compound & space group & case & theory & remark & electron band mass [m_0] & lab value \\
\hline
Ba2LaSbO6 & R-3 & +0.75% shear strain between [1-100] and [11-20] & GGA-PBEsol & doubtful & 0.62 & - \\
tetragonal TiHfSr2O6 & I4/m, No. 87 & - & GGA-PBEsol & doubtful & 0.76 & - \\
monoclinic AgH4AsO4 & P2/m, No. 10 & - & DFT-LDA & - & 0.61 & - \\
Cs2HgCl4 & P21 & - & GGA-PBEsol & - & 0.64 & - \\
monoclinic Y2GeSiO7 & Cm, No. 8 & - & GGA-PBEsol & - & 0.47 & - \\
trigonal ZrMgCSe & P3m1, No. 156 & - & GGA-PBE & - & 0.98 & - \\
GeSiO4 & C2 & +4.5% uniaxial strain along [001], other dimensions held & GGA-PBEsol & - & 0.62 & - \\
HfTi3O8 & Cm & -2% biaxial strain in the (100) plane & GFN1-xTB (tight binding) & doubtful & 5.31 & - \\
rhombohedral lithium scandium tetrafluoride & R-3m, No. 166 & on the lattice of LiGaF4 & DFT-LDA & doubtful & 6.78 & - \\
ReO3-type aluminium trifluoride & - & - & vdW-DF-cx & - & 0.56 & - \\
monoclinic Al2InSc3N6 & Cm, No. 8 & +0.75% biaxial strain in the (001) plane & r2SCAN+D3(BJ) & - & 0.50 & - \\
tetragonal Lu2AgNaO4 & I-4m2, No. 119 & - & GGA-PBEsol & - & 0.32 & - \\
rhombohedral HfAl2SrO6 & R32, No. 155 & - & AM05 & - & 0.69 & - \\
orthorhombic AlGaInN3 & Cmc21, No. 36 & - & GGA-PBEsol & - & 0.17 & - \\
trigonal GaBP2 & P3m1, No. 156 & - & rSCAN & - & 0.32 & - \\
zinc-blende ZnS & F-43m & +2.4% biaxial strain in the (001) plane & GGA-PBE & - & 0.16 & unstrained ZnS (zincblende, F-43m): electron mass 0.3 m_e (298 K) \\